Within harmonic transition-state theory on rev-vdW-DF2, the reaction Ti(N(CH3)2)2Cl2* + Si* → Ti(N(CH3)2)2Cl* + SiCl* on Si/Ti-terminated Ti5Si3(0001) (remark: this method missed its lab check on barriers; the program warned about an electronic state; the barrier may be far too high, as the path may not begin at the reactant's lowest pose; only an estimate, as no saddle converged) is found to have a log10 of the forward rate coefficient in s⁻¹ per surface site at 200 °C, for unit coverages of the reactants of 3.4, a log10 of the forward rate coefficient in s⁻¹ per surface site at 300 °C, for unit coverages of the reactants of 5.1, a log10 of the forward rate coefficient in s⁻¹ per surface site at 400 °C, for unit coverages of the reactants of 6.3 and a log10 of the backward rate constant in site⁻¹ s⁻¹ at 300 °C and unit coverages of 4.5. Within harmonic transition-state theory on RPBE//rev-vdW-DF2, the reaction of adsorbed H2O with adsorbed Cl to give adsorbed HCl and adsorbed OH on Mo(110) pre-covered with 8.9 Cl atoms per nm² (slab cell with a surface area of 1.12 nm²) (remark: the layer rearranges into a higher form than its reference, and a lower one may exist) is found to have a log10 of the forward rate coefficient in s⁻¹ per surface site at 200 °C, for unit coverages of the reactants of 1.3, a log10 of the forward rate coefficient in s⁻¹ per surface site at 300 °C, for unit coverages of the reactants of 2.7, a log10 of the forward rate coefficient in s⁻¹ per surface site at 400 °C, for unit coverages of the reactants of 3.6 and a log10 of the backward rate constant in site⁻¹ s⁻¹ at 300 °C and unit coverages of 1.1. CH3CH(CH3)OH* dissociation to CH3C(CH3)OH* + H* on CH2CHCHCH2/Ru(0001) with 2.0 CH2CHCHCH2 species/nm² (slab cell with a surface area of 1.02 nm²) was studied in harmonic transition-state theory on RPBE//rev-vdW-DF2 (remark: may be too fast, as any rise to the separated fragments isn't counted; the reactant is unbound in this method, so this means little), where its 200 °C forward rate constant, log10(k/s⁻¹) equals -0.6, its 300 °C forward rate constant, log10(k/s⁻¹) equals 1.6 and its 400 °C forward rate constant, log10(k/s⁻¹) equals 3.3. the elementary step CH2CHCHC* + * → CHCHCHC* + H* on Ir(100) was studied in harmonic transition-state theory on rev-vdW-DF2 (remark: this method missed its lab check on barriers), where its 200 °C forward rate constant, log10(k/s⁻¹) equals 11.4, its 300 °C forward rate constant, log10(k/s⁻¹) equals 11.6, its 400 °C forward rate constant, log10(k/s⁻¹) equals 11.8 and its log10 of the backward rate constant in site⁻¹ s⁻¹ at 300 °C and unit coverages equals 7.2.